Simulation summary

crystal & method & result \\
\hline
oxygen on the (0001) face of rhenium subjected to -3% strain & the mean of r²SCAN and BEEF-vdW & O adsorption energy at 1/4 ML -3.32 eV; O adsorption energy from 1/4 to 1/2 ML -3.21 eV; O adsorption energy from 1/2 to 1 ML -2.83 eV; change in work function at 1/4 ML 0.10 eV; upright O vibration at 1/4 ML 563 cm⁻¹; energy of swapping the top two layers under oxygen 0.00 eV/atom \\
oxygen on the (111) face of palladium subjected to +1.5% strain & RPA (VASP, free layers: 2, k points: 12, layers: 4) & O adsorption energy at 1/4 ML -1.39 eV; O adsorption energy from 1/4 to 1/2 ML -0.72 eV \\